DFT results

Crystal & Symmetry & System & Method & Mean atomic volume [Å³ per atom] \\
\hline
Ti$_{2}$NbAl$_{5}$ & Pmm2 & under biaxial strain of -2% in the (100) plane & PBE & 15.8 \\
BaSr2Ti2SnO9 & P3m1 & +2% biaxial strain in the (11-20) plane & rigid-ion Morse (force field) & 13.1 \\